Computed values

compound  symmetry  system  functional  calculated lowest direct band-gap energy E_dir [eV]
MgZn5O6  No. 12  (100) facet, 12.8 Å film  r2SCAN+D4  1.641